Simulation summary

When a Zn atom (bonded to 4 O; 2.47 Å from the defect) at interstitial H (charge -1; as a hydroxyl; nearest metals Ga at 2.4 Å, Zn at 2.5 Å, Ga at 2.5 Å, Zn at 2.7 Å and Zn at 2.8 Å) in a-InGaZnO₄ model prepared by cooling at 3 K/ps is calculated with DFT (r2SCAN) (remark: not checked against measurements; a learned potential made the glass; it may ionize in a larger cell; metals trap two of the electrons, and in HSE06 such forms are almost never as stable as charge +1; includes a lasting rearrangement of the glass; without the cell's charged background, about 0.2 eV higher per unit of positive charge; with the core hole its sign may differ), the initial-state Zn 1s binding-energy shift (relative to its element's mean in the defect-free film) is -0.19 eV and the initial-state Zn 1s binding-energy shift (relative to the same atom without the defect) is -0.38 eV.